Calculated properties

Within B3LYP-D4/C-PCM, the second transition state in the aqueous cleavage of the In-Sb bond of In(OH)2(H2O)-SbH2 (a cluster model of InSb) by HBr (3 further explicit waters, etchant at 1 mol/L, its parts already together, a path on which the metal first binds the new group; at this point: H transfer) is found to have an In–Sb_LG distance (LG: leaving group) of 2.776 Å and an imaginary frequency magnitude of 728 cm⁻¹.